Computed values

Y₄CuTe₃ (100) [No. 221], slab: large; learned potential, on a structure that it relaxed and DFT didn't; ΔE_H* (MLFF energy and relaxation, not DFT-relaxed) -0.79 eV; ΔE_S* (MLFF energy and relaxation, not DFT-relaxed) -2.93 eV; hydrogen adsorption energy minus sulfur adsorption energy from a machine-learning force field (MLFF), on an MLFF-optimised structure not optimised by DFT 2.14 eV
Mo3Ni3C [Fd-3m], (111) surface; learned potential, on a structure that it relaxed and DFT didn't; ΔE_H* (MLFF energy and relaxation, not DFT-relaxed) -0.77 eV; OH adsorption energy E_ads by machine-learned force field (MLFF-optimised geometry, not re-optimised with DFT) -1.09 eV; E_ads(H) − E_ads(OH) (ML potential energies and geometry, not DFT-relaxed) 0.31 eV
Ir₃PtSn₄ (101) [No. 14], slab: large; learned potential, on a structure that it relaxed and DFT didn't; ΔE_H* (MLFF energy and relaxation, not DFT-relaxed) -0.78 eV; ΔE_S* (MLFF energy and relaxation, not DFT-relaxed) -1.03 eV; hydrogen adsorption energy minus sulfur adsorption energy from a machine-learning force field (MLFF), on an MLFF-optimised structure not optimised by DFT 0.25 eV
Nb4C2N [I4/mmm], (100) surface; learned potential, on a structure that it relaxed and DFT didn't; ΔE_H* (MLFF energy and relaxation, not DFT-relaxed) -0.71 eV; ΔE_N* (MLFF energy and relaxation, not DFT-relaxed) -2.82 eV; hydrogen adsorption energy minus nitrogen adsorption energy from a machine-learning force field (MLFF), on an MLFF-optimised structure not optimised by DFT 2.11 eV
Ta5W2C5 [P4/nmm], (001) surface, slab: large; learned potential, on a structure that it relaxed and DFT didn't; ΔE_H* (MLFF energy and relaxation, not DFT-relaxed) 0.24 eV; ΔE_S* (MLFF energy and relaxation, not DFT-relaxed) -0.60 eV; hydrogen adsorption energy minus sulfur adsorption energy from a machine-learning force field (MLFF), on an MLFF-optimised structure not optimised by DFT 0.84 eV
Pt₂SbTe (101̄1) [No. 187]; learned potential, on a structure that it relaxed and DFT didn't; ΔE_H* (MLFF energy and relaxation, not DFT-relaxed) 0.08 eV
MnIn4As5 [I-4], (120) surface, slab: large; learned potential, on a structure that it relaxed and DFT didn't; ΔE_H* (MLFF energy and relaxation, not DFT-relaxed) -0.75 eV; CO adsorption energy E_ads by machine-learned force field (MLFF-optimised geometry, not re-optimised with DFT) -0.53 eV; E_ads(H) − E_ads(CO) (ML potential energies and geometry, not DFT-relaxed) -0.22 eV
CsNi₄As₂ (0001) [No. 166], slab: large; learned potential, on a structure that it relaxed and DFT didn't; ΔE_H* (MLFF energy and relaxation, not DFT-relaxed) 0.32 eV; CO adsorption energy E_ads by machine-learned force field (MLFF-optimised geometry, not re-optimised with DFT) -0.69 eV; E_ads(H) − E_ads(CO) (ML potential energies and geometry, not DFT-relaxed) 1.02 eV